Calculated properties

Calculations on a fluorine dopant on a sulfur site in Mg4HgS5 (magnesium mercury sulfide) (R3m, no. 160) (site 3a at 0 0 0.95) with r²SCAN with HSE06 band edges (remark: further charges may be stable) yield a charge-state transition level (1+/1−) referenced to the VBM of 1.24 eV and a charge-state transition level (1+/1−) under the CBM of 1.04 eV.

Calculations on the (011) facet of double perovskite Sr2CoTeO6 (outermost layer half a layer of Co, subsurface O) with r²SCAN+U yield a Δz of surface Co (positive away from the slab center) of -0.64 Å.

With r2SCAN meta-GGA, we obtain for a neutral Mg vacancy in Mg2HgCdS4 (I-42m) (Mg-rich) a change in total magnetic moment of 0.0 μB.

Calculations on diffusion of interstitial aluminum in β-Si3N4 (q = +1) with RPA+ on r²SCAN's orbitals (remark: this method missed its lab check) yield an E_mig for diffusion along [0 0 1] of 0.44 eV.

With r2SCAN meta-GGA, we obtain for the (011) facet of Sc3RuRh2Ge3 (scandium ruthenium rhodium germanide) (Amm2, no. 38) (outermost layer Rh, subsurface Ge and, on the other side, outermost layer ScRhGe, subsurface Ru) an average surface energy of 2.09 J m⁻² and a tensile surface stress averaged over both faces and all in-plane directions of 1.6 N/m.

Calculations on O on P's site next to Te on P's site in zinc-blende GaP (F-43m) with r2SCAN meta-GGA (remark: the host may rearrange around O_P–Te_P(0)) yield a charge-state transition level (2+/0) referenced to the VBM of 0.54 eV.

With r2SCAN meta-GGA, we obtain for the (100) facet of Mo3Al2C (molybdenum aluminum carbide) (P4132, no. 213) (outermost layer half a layer of MoC, subsurface Al) a Δz of surface C (positive away from the slab center) of -0.75 Å and a Δz of surface Mo (positive away from the slab center) of -0.31 Å.

Calculations on Sc6SeS5 (C2/m, no. 12) with r2SCAN meta-GGA yield an E_f of -2.06 eV atom⁻¹.

With r²SCAN+rVV10 with HSE06 band edges, we obtain for interstitial Mg in CaAl2Si2-type BaMg2As2 (P-3m1) (in the growth that favours it most) (remark: further charges may be stable) a formation energy E_f of the defect with charge +2 for a Fermi level at the top of the valence band of -1.30 eV, a formation energy E_f of the defect with charge +1 for a Fermi level at the top of the valence band of 0.27 eV and a formation energy E_f of the defect with charge 0 for a Fermi level at the top of the valence band of 1.91 eV.

Calculations on the (102) surface of Bi2OSe2 (P4/nmm) (ending in Se over Se and O) with r²SCAN+rVV10 yield an energy of filled surface states above the top of the valence band of 0.30 eV, a lowest empty surface level below the bottom of the conduction band of 0.29 eV and a direction-averaged surface stress (tensile positive) of 1.3 N/m.

With r²SCAN+rVV10, we obtain for a statistically disordered mixed crystal of (Bi0.875Ru0.125)2Te3 (R-3m, no. 166) an average magnitude of the local Ru spin moment (atomic spheres) of 0.22 μB.

With HSE06 hybrid DFT, we obtain for the (10-1) surface of WSiO5 (C2/c) (ending in half a plane of SiO over O, from the bulk band edges) a valence band maximum below the vacuum level of 10.23 eV.

With r²SCAN with HSE06 band edges, we obtain for a germanium-on-nitrogen antisite defect in gamma-Ge3N4 (Fd-3m, no. 227) a charge-state transition level (3+/1+) referenced to the VBM of 1.92 eV, a charge-state transition level (3+/1+) under the CBM of 1.52 eV, a charge-state transition level (1+/0) referenced to the VBM of 2.10 eV, a charge-state transition level (1+/0) under the CBM of 1.34 eV, a charge-state transition level (0/1−) referenced to the VBM of 2.53 eV and a charge-state transition level (0/1−) under the CBM of 0.91 eV.

With r²SCAN with HSE06 band edges, we obtain for a vacancy on the barium sublattice in Ba2LaSbO6 (R-3, no. 148) (remark: further charges may be stable) an E_ZPL (electron capture, initial charge -1) of 4.76 eV, a structural relaxation energy after a defect of charge -1 captures an electron of 1.43 eV, a mean phonon energy Eph for capture of an electron by the -1 charge state of 53 meV, a S (Huang–Rhys, lower bound) for e⁻ capture at q = -1 of 27.1, a classical CC-diagram barrier to nonradiative electron trapping by a defect of charge -1 of 1.95 eV and a PL peak position for radiative electron capture by the -1 charge state of 3.34 eV.

Calculations on a vacancy on the cadmium sublattice in CdZn4Se4S (Imm2, no. 44) with r²SCAN with HSE06 band edges (remark: further charges may be stable) yield a FWHM at 300 K of the luminescence from electron capture by a centre of charge -1 of 0.36 eV.

With HSE06 hybrid DFT, we obtain for the (11-20) surface of Ba3Sr3As2P4 (P-62m) (ending in half a plane of Sr over 2 Ba, from the bulk band edges) a valence band maximum below the vacuum level of 2.84 eV.